With rev-vdW-DF2, we obtain for N2O adsorbed on Ir(111) precovered with 3.1 acac per nm² (1.61 nm² cell, acac: acetylacetonate) (remark: an adsorbed state may be short-lived; the layer has a lower arrangement that the search missed; the search may have missed a lower arrangement of the layer) a shortest N-Ir distance (adsorbate N, surface Ir) of 2.00 Å, a shortest O-Ir distance (adsorbate O, surface Ir) of 2.06 Å, a d_N–N of the adsorbed species of 1.21 Å and an intramolecular N–O bond length of the adsorbed species of 1.39 Å.